First-principles data

wurtzite AlN (P63mc), Hf on Al's site next to O on N's site, charge -1, Cs symmetry | HSE06 at r²SCAN's lattice | mean separation of the defect's oxygen atom from 2 neighbouring aluminum atoms 1.785 Å